Compound	Case	Functional	Electron work function [eV]
ScZr2N3	(10-10) thin film, about 11 Å thick ({211} on the underlying cubic axes), with P for the outermost N	HSE06	4.18